DFT results

## NO2I (P4bm)
r2SCAN+D4 results
ΔE$_f$: 0.0 eV per atom

## Sr$_2$Ca$_2$Fe$_4$O$_9$ (I4/mmm, tetragonal)
r²SCAN results
largest atomic magnetic moment: 3.50 μB
saturation magnetic polarisation J$_s$: 0.00 T
energy change from FM to the most stable non-FM ordering: -133.5 meV per magnetic atom

## RbSb2Se4 (P-1)
r2SCAN+rVV10 results
calculated bandgap energy: 1.2 eV

## Pd$_3$S$_4$Cl$_2$ (C2/m, monoclinic)
HSE06 results
calculated bandgap energy: 1.3 eV